According to HSE06, electrons in β-GeSe2 [P21/c] has a Seebeck coefficient S at T = 600 K and doping concentration 1e+18 cm⁻³ of -604 μV/K, a Seebeck coefficient S at T = 600 K and doping concentration 1e+19 cm⁻³ of -406 μV/K, a Seebeck coefficient S at T = 600 K and doping concentration 1e+20 cm⁻³ of -213 μV/K and a Seebeck coefficient S at T = 600 K and doping concentration 1e+21 cm⁻³ of -50 μV/K. According to r2SCAN with spin–orbit coupling, free holes in NaBa$_4$CuO$_4$(CO$_3$)$_2$ [I$\bar{4}$2m] has a Seebeck coefficient S at T = 600 K and doping concentration 1e+18 cm⁻³ of 690 μV/K, a Seebeck coefficient S at T = 600 K and doping concentration 1e+19 cm⁻³ of 491 μV/K, a Seebeck coefficient S at T = 600 K and doping concentration 1e+20 cm⁻³ of 293 μV/K and a Seebeck coefficient S at T = 600 K and doping concentration 1e+21 cm⁻³ of 103 μV/K. According to HSE06 with spin–orbit coupling, free holes in Ba$_2$LaInO$_5$ [Cmc2$_1$] has a Seebeck coefficient S at T = 600 K and doping concentration 1e+18 cm⁻³ of 759 μV/K, a Seebeck coefficient S at T = 600 K and doping concentration 1e+19 cm⁻³ of 561 μV/K, a Seebeck coefficient S at T = 600 K and doping concentration 1e+20 cm⁻³ of 363 μV/K and a Seebeck coefficient S at T = 600 K and doping concentration 1e+21 cm⁻³ of 171 μV/K. At the r2SCAN with spin–orbit coupling level, negative charge carriers (e⁻) in Ba$_4$B$_2$ON$_4$ [Cmce] shows a Seebeck coefficient S at T = 600 K and doping concentration 1e+18 cm⁻³ of -697 μV/K, a Seebeck coefficient S at T = 600 K and doping concentration 1e+19 cm⁻³ of -499 μV/K, a Seebeck coefficient S at T = 600 K and doping concentration 1e+20 cm⁻³ of -301 μV/K and a Seebeck coefficient S at T = 600 K and doping concentration 1e+21 cm⁻³ of -107 μV/K. At the HSE06 with spin–orbit coupling level, negative charge carriers (e⁻) in MoSBr [F$\bar{4}$3m] shows a Seebeck coefficient S at T = 600 K and doping concentration 1e+18 cm⁻³ of -638 μV/K, a Seebeck coefficient S at T = 600 K and doping concentration 1e+19 cm⁻³ of -440 μV/K, a Seebeck coefficient S at T = 600 K and doping concentration 1e+20 cm⁻³ of -246 μV/K and a Seebeck coefficient S at T = 600 K and doping concentration 1e+21 cm⁻³ of -83 μV/K. According to r2SCAN with spin–orbit coupling, free holes in InAs (remark: The undoped crystal's own electrons and holes change the coefficient by 10 μV/K or more up to 10¹⁹ per cm³ at 300 K, up to 10¹⁹ at 600 K and up to 10²⁰ at 900 K, and the second set's often at heavier doping and lower temperature too. Those values, of which some even have their sign reversed, hang on the gap, and on giving electrons and holes the same relaxation time. r2SCAN usually makes a gap too narrow. HSE06 gives these bands a gap of 0.32 eV) has a Seebeck coefficient S at T = 600 K and doping concentration 1e+18 cm⁻³ of -46 μV/K, a Seebeck coefficient S at T = 600 K and doping concentration 1e+19 cm⁻³ of 208 μV/K, a Seebeck coefficient S at T = 600 K and doping concentration 1e+20 cm⁻³ of 183 μV/K and a Seebeck coefficient S at T = 600 K and doping concentration 1e+21 cm⁻³ of 78 μV/K. At the HSE06 with spin–orbit coupling level, holes in BaMg4Si3 [P4/mmm] shows a Seebeck coefficient S at T = 600 K and doping concentration 1e+18 cm⁻³ of 44 μV/K, a Seebeck coefficient S at T = 600 K and doping concentration 1e+19 cm⁻³ of 45 μV/K, a Seebeck coefficient S at T = 600 K and doping concentration 1e+20 cm⁻³ of 59 μV/K and a Seebeck coefficient S at T = 600 K and doping concentration 1e+21 cm⁻³ of 81 μV/K. According to HSE06 with spin–orbit coupling, negative charge carriers (e⁻) in RbLiCrO$_4$ [P31c] (remark: The electrons are so heavy that they may hop rather than move in bands, which the calculation assumes) has a Seebeck coefficient S at T = 600 K and doping concentration 1e+18 cm⁻³ of -847 μV/K, a Seebeck coefficient S at T = 600 K and doping concentration 1e+19 cm⁻³ of -649 μV/K, a Seebeck coefficient S at T = 600 K and doping concentration 1e+20 cm⁻³ of -450 μV/K and a Seebeck coefficient S at T = 600 K and doping concentration 1e+21 cm⁻³ of -251 μV/K.